a shorted capacitor of tetragonal (P4mm) PbTiO3 (001) between Pt(001) electrodes, 17 cation planes thick, ending in TiO2, fcc Pt strained to fit the film, abrupt single-domain model, with Nb in place of all the outermost cations at its top interface, polarized toward the top interface
functional: TASK on r2SCAN+rVV10 geometries
remark: the same calculation in HSE06 missed its lab check
φ$_{Bn}$ at the interface where P points from the electrode into the film: 1.15 eV
E$_C$ − E$_F$ at the interface that the polarisation points towards: 0.96 eV
p-type Schottky barrier with polarisation pointing away from the interface: 1.40 eV
hole Schottky barrier height with polarization pointing toward the interface: 1.59 eV

an O vacancy near the interface of amorphous Al2O3 on bixbyite In2O3(001), 2.4 Å into the bixbyite In2O3 from interface 1, total charge +1, reaction: H in the O vacancy → the vacancy + H on a nearby anion
functional: HSE06
remark: one path at one site in one model; not checked against measurements
barrier for the forward reaction: 1.71 eV

substitutional B at a lattice site 0.7 Å below the stepped Rh(211) surface, B relaxes off the site
functional: rev-vdW-DF2
remark: this method missed its lab check on pure metals; metastable, as a structure with a displaced host atom lies lower
B-on-Rh defect formation energy E$_f$ (chemical potentials: gas-phase BH$_3$ − 3/2 H$_2$ for B, elemental solid for Rh): -0.86 eV
segregation energy relative to the equivalent site 4.5 Å below the surface (negative if this site is favored): -1.01 eV

clean NiAl(110) surface with an adsorbed Ir_4 cluster, lowest form found, unreacted with the surface
functional: r2SCAN+rVV10
remark: this method missed its lab check; a larger cell may hold a lower, longer shape; rests on an intact structure that is metastable against reacting with the surface
−E$_{form}$ per atom of the adsorbed cluster, relative to isolated adatoms (positive = stable): 0.50 eV
adatom detachment energy (one atom, final state an isolated adatom): 0.60 eV
energy per atom relative to the bulk metal: 1.38 eV
mean adsorption energy per atom relative to free atoms (positive = exothermic): 6.20 eV
dissociation energy into adsorbed 2-atom and 2-atom clusters: 1.11 eV

one Ru atom on free-standing monolayer 1H-MoSe2 with two neighbouring empty Se columns
functional: r2SCAN+rVV10
remark: this method missed its lab check
binding energy at the most stable site, relative to the free atom (positive = bound): 5.77 eV
relative energy of the permeation transition state (reference: isolated atom): -4.72 eV
formation energy at the most stable site, referenced to bulk Ru: 0.90 eV
energy of the penetration transition state referenced to bulk Ru: 1.95 eV
ΔE at the most stable site, relative to an adatom on the defect-free sheet: -3.30 eV
energy of the penetration transition state referenced to the adatom on the pristine sheet: -2.25 eV

the gas-phase reaction Al(N(CH3)2)2(iPr-amd) → AlH(N(CH3)2)(iPr-amd) + CH3NCH2, iPr-amd: N,N'-diisopropylacetamidinate
functional: optB88-vdW//PBE0-D3(BJ)
remark: not checked against measurements
reaction enthalpy Δ$_r$H at T = 298 K: 157.0 kJ mol⁻¹

B-Nb$_2$O$_5$, Mg$_{\mathrm{i}}$ center, with the pure elements as reservoirs
functional: r2SCAN with HSE06 band edges
remark: a lower state may be missing; not checked against measurements
formation energy with the Fermi level at midgap: -5.32 eV
equilibrium charge state for a mid-gap Fermi level: 2 e

gas-phase dissociation As(OEt)2⁻ → As(OEt) + OEt⁻
functional: ωB97M-V//ωB97X-D3(BJ)
remark: not checked against measurements
reaction energy for dissociation at 0 K: 2.42 eV

surface reaction Mo(CH$_2$CHCH$_2$)$_4$_ads → Mo(CH$_2$CHCH$_2$)$_3$_ads + CH$_2$CHCH$_2$_ads over Mo(110)
functional: harmonic transition-state theory on RPBE//rev-vdW-DF2
log10 k$_f$(200 °C) in s⁻¹: 7.7
log10 k$_f$(300 °C) in s⁻¹: 8.6
log10 k$_f$(400 °C) in s⁻¹: 9.3
log10 of the reverse reaction rate per site in s⁻¹ at unit coverages and 300 °C: -22.2
log10 of the reactive sticking probability at 300 °C: -3.2

HF-mediated Si–Ge bond hydrolysis in Si(GeH$_3$)(OH)$_2$–GeH$_3$ (SiGe cluster model) in water, 3 further explicit waters, etchant at 1 mol/L, direct path with no adduct
functional: ωB97M-V/SMD//B3LYP-D4
remark: this method missed its lab check
ΔE$_{elec}$ of the reactant complex vs. separated reactants: -42.8 kJ mol⁻¹
electronic energy of the first transition state relative to the separated reactants (Si-O forms, Si-Ge breaks and H transfer): 23.9 kJ/mol
electronic energy change from the separated reactants to the intermediate in which the bond is broken and the central atom bears a new group: 8.8 kJ mol⁻¹
electronic energy of the second saddle point (2 H transferred) relative to the separated-reactant asymptote: 25.4 kJ mol⁻¹
electronic energy of the product complex relative to the isolated reactants: -123.3 kJ mol⁻¹

wurtzite GaN, P$_{\mathrm{Ga}}$ center, charge +2, C3v symmetry, local vibrational mode: the 2nd highest of 5, mainly a stretch of N-P, degenerate
functional: r²SCAN
fractional contribution to the mode's kinetic energy from the larger contributor of 2 nitrogen atoms 1.70 Å from the defect's phosphorus: 0.58
fraction of the mode's kinetic energy localized on the defect's P atom: 0.22
KE(N)/KE(mode) for N at 1.70 Å from defect P (lower ratio of 2 such atoms): 0.02
angle between the c axis and the displacement of the defect P atom: 78 deg

Cl substituting for Ni at the coincidence interface of Pnma NiSi(010) with Ta-terminated WC-type TaN(0001), one solute atom per 1.42 nm², matched at 5:19 surface cells, rotated by 7.4°, TaN strained by 3.5% and -3%
functional: r²SCAN
remark: this method missed its lab check; an idealized interface, with no sites tried inside the TaN; the host has moments that may be an artifact; the conductor would break within itself first
Rice-Wang ΔW$_{sep}$ per solute, solute retained on the cleaved NiSi surface (< 0 embrittling): -3.95 eV
change in work of separation per unit area, solute on the NiSi fracture surface: -0.44 J m⁻²

reaction 8/7 MoSi2(s) + MoBr4(g) → 3/7 Mo5Si3(s) + SiBr4(g)
functional: RPBE//rev-vdW-DF2
remark: this method missed its lab check, putting depositions too far uphill
ΔE$_{el}$ for the reaction: -1.31 eV
reaction free energy ΔG(T = 200 °C, p$_i$ = 1 bar for each gas): -1.17 eV
reaction free energy ΔG(T = 300 °C, p$_i$ = 1 bar for each gas): -1.14 eV
reaction free energy ΔG(T = 400 °C, p$_i$ = 1 bar for each gas): -1.11 eV

α-cristobalite SiO2(101) with 4.9 single silanols per nm², O atom (bonded to W) of intact adsorbed WOF4, coverage 0.61 per nm²
functional: PBEsol ΔSCF on r2SCAN+rVV10 geometries
remark: its lab check passed, but had no case like this
oxygen 1s ionisation energy referred to the adsorbate-free surface's vacuum level after calibration against a single measured line: 538.20 eV
O 1s relative binding energy (substrate line set to zero): 0.26 eV

clean Co(0001) surface, reaction [C4H7O]* + Ru(EtCp)2 → EtCp* + [C4H7O]Ru(EtCp)* (Ru(EtCp)2 = bis(ethylcyclopentadienyl)ruthenium) at a full inhibitor layer of butanal (bound by butanal → C4H7O* + ½ H2; 6.1 per nm²), 1.47 nm² cell, gas at 10 Pa
functional: transition-state theory on r2SCAN+rVV10
remark: not checked against measurements; a structure isn't fully relaxed; a surface atom is drawn up, over an unknown barrier; from a constrained structure, not a true saddle; the final products' energy is unknown; with estimated vibrations
log10(r$_{net}$ / s⁻¹) per site at 150 °C, competing reactions neglected: -97.4
log10(r$_{net}$ / s⁻¹) per site at 250 °C, competing reactions neglected: -79.0
log10(r$_{net}$ / s⁻¹) per site at 350 °C, competing reactions neglected: -66.5

the product complex of the gas-phase ligand exchange Cu(dmap)2 + AlH3 → CuH(dmap) + AlH2(dmap), doublet; dmap: 1-dimethylamino-2-propoxide
functional: r2SCAN-D4//ωB97X-D3(BJ)
remark: not checked against measurements
relative enthalpy at 298 K (vs. separated reactants): -279.1 kJ mol⁻¹

InGaZnO4 (P2/m), vacancy of Zn next to interstitial H, Ga and Zn ordered in rows, charge 0, spin 1/2, about C1 symmetry, nucleus: Ga with 4 O at 1.82 to 1.88 Å, 2.69 Å from the atom with the most spin
functional: PBEsol on HSE06 geometries
remark: this charge is never the stable one; the sign means little, as η is near 1
nuclear quadrupole coupling constant (NQCC) of gallium-69: -11.4 MHz

V_O–Cl complex near the a-Al$_2$O$_3$/a-InGaZnO$_4$ interface, 6.4 Å into the amorphous InGaZnO4 from interface 1
functional: HISS
remark: one site in one model; includes a wider rearrangement of the stack; the same calculation in HSE06 missed its lab check
thermodynamic transition level ε(+3/+1) relative to the valence band maximum of amorphous InGaZnO$_4$: 1.42 eV

hydroxylated m-ZrO$_2$($\bar{1}$11) surface (4.5 bridging OH/nm²), reaction O-[C3H9Si]* + MoO2Cl2 → O-MoO2Cl* + [C3H9Si]Cl at a full inhibitor layer of (dimethylamino)trimethylsilane (bound by SiMe3(NMe2) + H* → SiC3H9* + C2H7N; 3.0 per nm²), less one molecule per cell,, 1.33 nm² cell, gas at 10 Pa
functional: transition-state theory on HSE06-D3(BJ)//r2SCAN+rVV10
remark: not checked against measurements; with estimated vibrations
log10(r$_{net}$ / s⁻¹) per site at 250 °C, competing reactions neglected: -2.9
log10(r$_{net}$ / s⁻¹) per site at 400 °C, competing reactions neglected: 0.7
log10(r$_{net}$ / s⁻¹) per site at 550 °C, competing reactions neglected: 1.8

Al$_3$Sc (Pm$\bar{3}$m), He$_{\mathrm{i}}$ center, most stable site, He next to 6 Al, He taken from He gas
functional: RPBE on rescaled r2SCAN geometries
remark: not checked against measurements
solution energy without ZPE correction: 2.96 eV
ZPE-corrected solution energy (ZPE from r2SCAN): 3.06 eV

the gas-phase reaction BCl2(NHtBu) → BCl2 + NHtBu
functional: a collision-limit estimate on PBE0-D3(BJ)
remark: not checked against measurements
upper-limit estimate of log10(k$_∞$ / s⁻¹) at T = 200 °C: -37.8
upper-limit estimate of log10(k$_∞$ / s⁻¹) at T = 300 °C: -27.7
upper-limit estimate of log10(k$_∞$ / s⁻¹) at T = 400 °C: -20.5

c-In$_2$O$_3$, N$_{\mathrm{i}}$ center, charge 0, C1 symmetry, atom: the defect's N, with 1 O and 3 In as neighbours
functional: r²SCAN
largest eigenvalue of the on-site force-constant matrix (all other atoms held fixed): 37.1 eV/Å²
on-site force constant along the intermediate principal axis (all other atoms fixed): 17.8 eV/Å²
self-force constant along the softest principal axis with the rest of the lattice frozen: 5.85 eV/Å²

cubic Laves phase LaPt$_2$, r2SCAN structure
functional: r2SCAN + spin-orbit coupling + Boltzmann transport with a constant mean free path
remark: the same calculation in r2SCAN missed its lab check
ordinary R$_H$ at 295 K (low-field limit, negative if electron-like): 16.1 ×10⁻¹⁰ m³/C

rutile-structured TiO$_2$, (001) film strained 25% of the way to the lattice of IrO2, space group P42/mnm
functional: DD-PBE0 on r2SCAN+rVV10 geometries
remark: not checked against measurements
theoretical band gap: 3.0 eV